CrZrSbO6 in P42nm by r2SCAN+U -> rms displacement of Cr along c at 298 K 0.051 Å, root mean square atomic displacement (Cr, ⊥ c, 298 K) 0.057 Å, rms displacement of Zr along c at 298 K 0.053 Å, root mean square atomic displacement (Zr, ⊥ c, 298 K) 0.066 Å, rms displacement of Sb along c at 298 K 0.047 Å, root mean square atomic displacement (Sb, ⊥ c, 298 K) 0.054 Å